First-principles data

crystal; symmetry; case; functional; result
Ca3Pt4Zn7; P-1; Cd substituting for Zn (next to 3 Pt and 5 Zn), 1 in 14; HISS; near-Fermi-level density of states (DOS, window half-width ≈ 0.4 eV) 0.308 states/eV per atom
KOsOCl4; C2/m, monoclinic; freestanding sheet, thickness 1 layer; rVV10; formation energy per atom -1.17 eV atom⁻¹